compound	symmetry	system	method	remark	result
Sn7Ge3PbSi	P3m1	-	PET-OMat-S (machine-learned potential)	without LO-TO splitting	highest zone-center phonon frequency 289 cm⁻¹
CsHSe3	P21	-	DFT-PBEsol	-	bulk modulus 10 GPa
GaBiSbInO6	R3	at 2 GPa	DFT-r2SCAN	-	lattice constant a 5.708 Å; lattice constant c 14.19 Å; density 7.606 g/cm³; mean distance to the nearest neighbour 2.015 Å; mean distance from the Ga site to its 6 nearest neighbours 2.024 Å
Bi2TmO4Br	P4/mmm	(001) biaxial strain, ε = -1.5%	PBEsol+U	-	energy relative to the unstrained cell 5.331 meV/atom; mean in-plane stress, positive in tension -3.602 GPa